ordered Ge₀.₂₅Si₀.₇₅O₂ [P2/m, #10], -3.6% uniaxial strain parallel to [100] by DFT (PBE) => mean atomic volume 8.4 Å³/atom
TiTaGe₂Si₂ [F222, #22], -1.5% uniaxial strain parallel to [100] by PET-OMat-S (machine-learned potential) => mean atomic volume 15.3 Å³/atom